Computed values

* half-Heusler VFeSb, at 2.5 GPa: PBEsol lowest zone-center optical phonon frequency (negative if imaginary) 229.5 cm⁻¹
* Te2Se (space group R3m), +1.2% biaxial strain in the (0001) plane: r2SCAN+D3(BJ) lowest zone-center optical phonon frequency (negative if imaginary) 74.97 cm⁻¹
* RbMgN3O6 (space group R3): r2SCAN+D3(BJ)-ATM lowest zone-center optical phonon frequency (negative if imaginary) 84.87 cm⁻¹, direction-averaged optical dielectric constant 2.673, isotropically averaged refractive index n(λ → ∞) 1.635, birefringence Δn (ne − no) -0.023
* ZrGeO4 (space group I41/amd), -0.5% biaxial strain in the (001) plane: PBEsol lowest zone-center optical phonon frequency (negative if imaginary) 90.82 cm⁻¹, κl,avg (300 K) 13.35 W/m-K, lattice thermal conductivity perpendicular to the c axis at room temperature 12.61 W/m-K, c-axis phonon thermal conductivity κph at room temperature 14.81 W/m-K, direction-averaged lattice contribution to the thermal conductivity at room temperature with every element isotopically pure 13.54 W/m-K
* Ni7Ag (space group Fm-3m), on the lattice of Pd7Ag: MACE-MPA-0 (machine-learned potential) lowest zone-center optical phonon frequency (negative if imaginary) -74.18 cm⁻¹
* ordered K2Se0.5S2.5 (space group Cm): PBEsol lowest zone-center optical phonon frequency (negative if imaginary) 66.58 cm⁻¹
* Fe3CoMn2 (space group P4/mmm): PBEsol (remark: doubtful) lowest zone-center optical phonon frequency (negative if imaginary) 126.8 cm⁻¹
* SiH3I (space group Pmn21): r2SCAN+D3(BJ) lowest zone-center optical phonon frequency (negative if imaginary) 32.97 cm⁻¹
* Y6P3TeSe2 (space group C2/m): PET-MAD-S 1.6 (machine-learned potential) lowest zone-center optical phonon frequency (negative if imaginary) 82.01 cm⁻¹
* SrCdSi (space group I-4m2): HSE06 lowest zone-center optical phonon frequency (negative if imaginary) 77.29 cm⁻¹
* LiSrP (space group P4/nmm): LDA lowest zone-center optical phonon frequency (negative if imaginary) 103.9 cm⁻¹
* Na2Ga2S3Se (space group C2): PBEsol lowest zone-center optical phonon frequency (negative if imaginary) 70.88 cm⁻¹, direction-averaged optical dielectric constant 4.959, isotropically averaged refractive index n(λ → ∞) 2.227
* Mg2Cd2S3Te (space group Cmmm): PET-OMat-S (machine-learned potential) lowest zone-center optical phonon frequency (negative if imaginary) -42.29 cm⁻¹
* SrAsH (space group P21/m): PBEsol lowest zone-center optical phonon frequency (negative if imaginary) 60.08 cm⁻¹
* Al4N3P (space group P3m1), at 3 GPa: HSE06 lowest zone-center optical phonon frequency (negative if imaginary) 105.3 cm⁻¹
* Be4IrAl (space group F-43m): r2SCAN lowest zone-center optical phonon frequency (negative if imaginary) 258.7 cm⁻¹, κl,avg (300 K) 29.74 W/m-K, direction-averaged lattice contribution to the thermal conductivity at room temperature with every element isotopically pure 29.87 W/m-K